DFT results

* InSc2C (space group P63/mmc, no. 194): r2SCAN meta-GGA root-mean-square Fermi velocity 6.59 10⁵ m/s, plasma frequency along a 4.92 eV, plasma frequency along b 4.92 eV, plasma frequency along c 0.62 eV
* SnRh2Sb (space group Pmc21, no. 26): r2SCAN meta-GGA root-mean-square Fermi velocity 7.16 10⁵ m/s
* Pd5Se4 (space group P21/c): r2SCAN meta-GGA root-mean-square Fermi velocity 3.69 10⁵ m/s, plasma frequency along a 2.91 eV, plasma frequency along b 2.78 eV, plasma frequency along c 2.50 eV
* IrZrGe (space group Pnma, no. 62): r2SCAN meta-GGA root-mean-square Fermi velocity 3.06 10⁵ m/s, plasma frequency along a 2.54 eV, plasma frequency along b 2.69 eV, plasma frequency along c 3.39 eV
* Ni2Sc4C5 (space group Pmm2, no. 25): r2SCAN meta-GGA root-mean-square Fermi velocity 4.10 10⁵ m/s, plasma frequency along a 4.42 eV, plasma frequency along b 0.99 eV, plasma frequency along c 1.75 eV
* Sr3Si4 (space group C2/c, no. 15): r2SCAN meta-GGA root-mean-square Fermi velocity 3.41 10⁵ m/s, plasma frequency along a 2.01 eV, plasma frequency along b 1.65 eV, plasma frequency along c 3.16 eV
* Cr3Mo (space group Cmcm, no. 63): r2SCAN meta-GGA root-mean-square Fermi velocity 6.09 10⁵ m/s, plasma frequency along a 3.95 eV, plasma frequency along b 4.00 eV, plasma frequency along c 3.94 eV
* Zr3TiN4 (space group Pm-3m): r2SCAN meta-GGA root-mean-square Fermi velocity 6.33 10⁵ m/s, plasma frequency along a 5.95 eV, plasma frequency along b 5.95 eV, plasma frequency along c 5.95 eV
* InAg6Li3 (space group P21/m, no. 11): r2SCAN meta-GGA root-mean-square Fermi velocity 8.28 10⁵ m/s, plasma frequency along a 4.78 eV, plasma frequency along b 6.22 eV, plasma frequency along c 4.84 eV
* Al3Pd4Ge (space group R3, no. 146): r2SCAN meta-GGA root-mean-square Fermi velocity 7.74 10⁵ m/s, plasma frequency along a 4.53 eV, plasma frequency along b 4.53 eV, plasma frequency along c 4.58 eV
* LiSc4Ni3 (space group I4/mmm): r2SCAN meta-GGA root-mean-square Fermi velocity 3.57 10⁵ m/s, plasma frequency along a 4.13 eV, plasma frequency along b 4.13 eV, plasma frequency along c 2.68 eV
* atokite (SnPd3): r2SCAN meta-GGA root-mean-square Fermi velocity 3.81 10⁵ m/s
* Ir3Li (space group Imm2, no. 44): r2SCAN meta-GGA root-mean-square Fermi velocity 5.61 10⁵ m/s, plasma frequency along a 7.77 eV, plasma frequency along b 4.78 eV, plasma frequency along c 5.69 eV
* TiCo4Al3 (space group R-3m): r2SCAN meta-GGA root-mean-square Fermi velocity 4.21 10⁵ m/s, plasma frequency along a 3.58 eV, plasma frequency along b 3.58 eV, plasma frequency along c 3.17 eV
* PdNi3Si4 (space group P21/m, no. 11): r2SCAN meta-GGA root-mean-square Fermi velocity 6.74 10⁵ m/s, plasma frequency along a 5.43 eV, plasma frequency along b 5.13 eV, plasma frequency along c 4.37 eV
* Au2Ir3 (space group R-3m, no. 166): r2SCAN meta-GGA root-mean-square Fermi velocity 5.25 10⁵ m/s, plasma frequency along a 6.76 eV, plasma frequency along b 6.76 eV, plasma frequency along c 5.43 eV
* GaHf2C (space group P63/mmc, no. 194): r2SCAN meta-GGA root-mean-square Fermi velocity 6.59 10⁵ m/s, plasma frequency along a 5.00 eV, plasma frequency along b 5.00 eV, plasma frequency along c 2.07 eV
* InSc2S (space group R-3m, no. 166): r2SCAN meta-GGA root-mean-square Fermi velocity 4.72 10⁵ m/s, plasma frequency along a 3.99 eV, plasma frequency along b 3.99 eV, plasma frequency along c 3.02 eV
* Sr3As4O12 (space group Im-3m): r2SCAN meta-GGA root-mean-square Fermi velocity 9.26 10⁵ m/s, plasma frequency along a 3.63 eV, plasma frequency along b 3.63 eV, plasma frequency along c 3.63 eV
* VMgB4 (space group P6/mmm, no. 191): r2SCAN meta-GGA root-mean-square Fermi velocity 5.78 10⁵ m/s, plasma frequency along a 4.05 eV, plasma frequency along b 4.05 eV, plasma frequency along c 3.07 eV
* CaAl2Si2 (space group P-3m1): r2SCAN meta-GGA root-mean-square Fermi velocity 4.02 10⁵ m/s, plasma frequency along a 1.52 eV, plasma frequency along b 1.52 eV, plasma frequency along c 0.90 eV
* thiospinel copper cobalt sulfide: r2SCAN meta-GGA root-mean-square Fermi velocity 2.43 10⁵ m/s, plasma frequency along a 2.52 eV, plasma frequency along b 2.52 eV, plasma frequency along c 2.52 eV
* Sr2Ta5O9 (space group P4/mmm): r2SCAN meta-GGA root-mean-square Fermi velocity 6.19 10⁵ m/s, plasma frequency along a 3.81 eV, plasma frequency along b 3.81 eV, plasma frequency along c 1.12 eV
* In3Pd2 (space group P-3m1, no. 164): r2SCAN meta-GGA root-mean-square Fermi velocity 9.72 10⁵ m/s, plasma frequency along a 6.19 eV, plasma frequency along b 6.19 eV, plasma frequency along c 4.75 eV
* PdNiSi2 (space group Pmc21, no. 26): r2SCAN meta-GGA root-mean-square Fermi velocity 7.33 10⁵ m/s, plasma frequency along a 5.05 eV, plasma frequency along b 4.35 eV, plasma frequency along c 5.82 eV
* InAg3Rb2 (space group Pmma, no. 51): r2SCAN meta-GGA root-mean-square Fermi velocity 5.89 10⁵ m/s, plasma frequency along a 2.03 eV, plasma frequency along b 2.03 eV, plasma frequency along c 2.29 eV
* Sc5Si2Sb2 (space group Cmce, no. 64): r2SCAN meta-GGA root-mean-square Fermi velocity 2.00 10⁵ m/s, plasma frequency along a 1.31 eV, plasma frequency along b 2.19 eV, plasma frequency along c 2.04 eV
* BeHf3N (space group Cmcm, no. 63): r2SCAN meta-GGA root-mean-square Fermi velocity 3.57 10⁵ m/s, plasma frequency along a 5.20 eV, plasma frequency along b 2.63 eV, plasma frequency along c 2.89 eV
* Zr3YN4 (space group Cmmm, no. 65): r2SCAN meta-GGA root-mean-square Fermi velocity 8.69 10⁵ m/s, plasma frequency along a 6.82 eV, plasma frequency along b 6.63 eV, plasma frequency along c 6.60 eV
* NaMo6Se8 (space group R-3): r2SCAN meta-GGA root-mean-square Fermi velocity 1.56 10⁵ m/s, plasma frequency along a 1.46 eV, plasma frequency along b 1.46 eV, plasma frequency along c 1.08 eV
* Y4CN (space group C2/m, no. 12): r2SCAN meta-GGA root-mean-square Fermi velocity 3.51 10⁵ m/s, plasma frequency along a 1.60 eV, plasma frequency along b 3.22 eV, plasma frequency along c 3.22 eV
* CrB-type vanadium monoboride: r2SCAN meta-GGA root-mean-square Fermi velocity 4.52 10⁵ m/s, plasma frequency along a 3.50 eV, plasma frequency along b 4.43 eV, plasma frequency along c 4.38 eV